First-principles data

vdW-DF-C09 gives Au3B2 (space group R-3c) a ΔE_f of 0.5 eV per atom.
HSE06 predicts that Ta2W2Cu (space group I4/mmm) has a ΔE_f of 0.1 eV per atom.
SevenNet-0 (machine-learned potential) predicts that MgSc2CSn (space group P4/mmm) has a ΔE_f of -0.6 eV per atom.
r²SCAN predicts that the Ta-Ag-Cu compound TaAgCu2 (space group P4/mmm) has a ΔE_f of 0.1 eV per atom.
rev-vdW-DF2 gives GaAlIn2S2Se2 (space group Pm) a ΔE_f of -0.6 eV per atom.
PBEsol predicts that the In-Sn-Pb compound In4SnPb3 (space group C222) has a ΔE_f of 0.0 eV per atom.
PET-OMat-S (machine-learned potential) gives the calcium lead selenide CaPbSe2 (space group R-3m) a ΔE_f of -1.3 eV per atom.
MACE-MPA-0 (machine-learned potential) gives Zn5MgS2Se4 (space group Cm) a ΔE_f of -0.8 eV per atom.
PET-MAD-S 1.6+D3(BJ) (machine-learned potential) predicts that BiMgSbF12 (space group P1) has a ΔE_f of -2.6 eV per atom.
PBEsol predicts that the calcium palladium gallium germanide CaPdGa2Ge (space group I4mm) has a ΔE_f of -0.6 eV per atom.
rev-vdW-DF2 predicts that the aluminum selenide Al2Se3 (space group R-3m) has a ΔE_f of -0.8 eV per atom. When Al2Se3 (phase not stated) is measured, the formation enthalpy is -135 kcal/mol (298 K).
HSE06 predicts that the strontium silver zinc silicide SrAgZn2Si2 (space group P-3m1) has a ΔE_f of -0.1 eV per atom.
r2SCAN+D3(BJ)-ATM gives ZnHfSiO5 (space group C2/c) (remark: doubtful: it includes the strain energy of another functional's geometry) a ΔE_f of -2.9 eV per atom.
PBEsol gives the Li-Y-Al compound LiYAl4 (space group P-3m1) a ΔE_f of -0.3 eV per atom.
HSE06 predicts that the barium aluminum oxide BaAl2O4 (space group I4_1/a) has a ΔE_f of -2.7 eV per atom. In experiments on BaAl2O4 (P63), the formation enthalpy is -2326 kJ/mol, or -3.444 eV/atom.
optB88-vdW predicts that the strontium gold arsenide SrAuAs (space group P6_3/mmc) has a ΔE_f of -1.0 eV per atom.
r²SCAN gives Ag4SrBa3P2As2 (space group Cm) a ΔE_f of -0.9 eV per atom.
HSE06 predicts that Cu2SiSe3 (space group Imm2) has a ΔE_f of -0.4 eV per atom.
WC gives PdTl2Cl3Br (space group Amm2) (remark: doubtful: it includes the strain energy of another functional's geometry) a ΔE_f of -0.8 eV per atom.
r2SCAN-L predicts that the gallium aluminum phosphide GaAlP2 (space group P2_1/m) has a ΔE_f of -0.4 eV per atom.
HSE06 predicts that the barium titanium niobium oxide BaTiNb2O8 (space group C2/m) has a ΔE_f of -2.9 eV per atom.
r2SCAN+rVV10 predicts that Ca2IrNi (space group R3m) has a ΔE_f of -0.2 eV per atom.
PBEsol gives Lu3SeP2 (space group Immm) a ΔE_f of -1.7 eV per atom.
r²SCAN gives the V-Cu compound VCu3 (space group Fm-3m) a ΔE_f of 0.2 eV per atom.